PBEsol on rescaled r2SCAN geometries predicts that a freestanding 1.15-nm-diameter nanowire oriented along the [100] direction of zirconium trialuminide [I4/mmm] (D0₂₃-type, 24 atoms per period along the axis, Al18Zr6) (remark: not checked against measurements) has an E − E_bulk per atom at 0 K of 0.759 eV atom⁻¹ and an excess energy per unit nominal surface area at 0 K of 2.04 J/m².
r²SCAN predicts that a free-standing 0.98 nm thick (100) film of Nb3Al [Pm-3n] (7 atomic layers, both faces Al/Nb-terminated) (remark: not checked against measurements; magnetic here, unlike the bulk, perhaps spuriously) has a formation energy per atom relative to the bulk compound at 0 K (chemical potential of excess atoms taken from aluminum metal) of 0.448 eV atom⁻¹ and a surface energy per nominal area at 0 K (excess atoms referenced to Al metal) of 1.99 J/m².